a substitutional H on an O site in amorphous indium zinc oxide (In/Zn = 5/1) (site average) was studied in HISS (remark: a learned potential made the glass; not checked against measurements; only 10 of 21 sites gave a value; in r2SCAN it would probably ionise first at most sites), where its smallest activation energy for an elementary H jump between metal cations, charge state +1 equals 1.58 eV.
V_O defect in amorphous InGaZnO4 with a low density of 4.75 g/cm³ (site average) was studied in r²SCAN (remark: a learned potential made the glass; not checked against measurements), where its lowest vacancy hopping barrier for a single hop in the +2 charge state equals 0.66 eV.
Within HSE06, interstitial H in amorphous In-Zn oxide (In:Zn = 2:1) (mean over sites) (remark: a learned potential made the glass; not checked against measurements; only 9 of 32 sites gave a value; in r2SCAN it would probably ionise first at most sites; a larger cell would probably lower r2SCAN's barrier at most sites) is found to have a lowest single-hop barrier from metal-bound H to hydroxyl, charge state -1 of 1.25 eV.
Within r²SCAN, amorphous indium gallium zinc oxide (In:Ga:Zn = 5:1:6 in atomic ratio) with interstitial hydrogen (site average) (remark: a learned potential made the glass; not checked against measurements; in r2SCAN it would probably ionise first at some sites) is found to have a smallest activation energy for an elementary H jump between metal cations, charge state -1 of 0.78 eV.
Within HSE06, interstitial H in amorphous In-Ga-Zn oxide (In:Ga:Zn = 2:1:2) (mean over 6 sites with 2 In + 1 Zn around the hydroxyl's O) (remark: a learned potential made the glass; not checked against measurements) is found to have a minimum single-hop proton migration barrier to another O, q = +1 of 0.85 eV.
amorphous indium gallium zinc oxide (In:Ga:Zn = 1:1:4 in atomic ratio) with interstitial hydrogen (site average) was studied in HSE06 (remark: a learned potential made the glass; not checked against measurements; only 11 of 24 sites gave a value; in r2SCAN it would probably ionise first at some sites; a larger cell would probably lower r2SCAN's barrier at most sites), where its lowest single-hop barrier from metal-bound H to hydroxyl, charge state -1 equals 1.17 eV.
Within HSE06, a substitutional H on an O site in amorphous indium zinc oxide (In/Zn = 1/5) (site average) (remark: a learned potential made the glass; not checked against measurements) is found to have a smallest activation energy for an elementary H jump between metal cations, charge state +1 of 1.25 eV.
Within HISS, an interstitial H2 molecule in amorphous In-Ga-Zn oxide (In:Ga:Zn = 1:4:1) (mean over sites beside voids) (remark: a learned potential made the glass; not checked against measurements) is found to have a minimum energy barrier for one H2 hop to another site at charge 0 of 1.14 eV and a minimum energy barrier for a single hop from H2 to one H on a metal atom plus a hydroxyl, charge 0 of 0.92 eV.
a substitutional H on an O site in amorphous gallium zinc oxide (Ga/Zn = 1/5) (mean over 4 sites in a 1 Ga + 2 Zn environment) was studied in HSE06 (remark: a learned potential made the glass; not checked against measurements), where its smallest activation energy for an elementary H jump between metal cations, charge state +1 equals 1.76 eV.
Within HSE06, interstitial H in amorphous In-Ga-Zn oxide (In:Ga:Zn = 2:1:1) (mean over 4 sites with 1 In + 1 Zn around the site) (remark: a learned potential made the glass; not checked against measurements; in r2SCAN it would probably ionise first at some sites) is found to have a smallest activation energy for an elementary H jump between metal cations, charge state -1 of 0.99 eV.
two H trapped at one O vacancy in amorphous In–Zn–O with an In:Zn cation ratio of 1:2 (site average) was studied in HISS (remark: a learned potential made the glass; not checked against measurements), where its smallest activation energy for an elementary H jump between metal cations, charge state 0 equals 0.78 eV.
Within DD-PBE0, an O vacancy filled by one H in amorphous In-Ga-Zn oxide, In:Ga:Zn atomic ratio 2:3:1 (site average) (remark: a learned potential made the glass; not checked against measurements; in r2SCAN it would probably ionise first at some sites) is found to have a lowest single-hop barrier from metal-bound H to hydroxyl, charge state +1 of 1.35 eV and a smallest activation energy for an elementary H jump between metal cations, charge state +1 of 1.27 eV.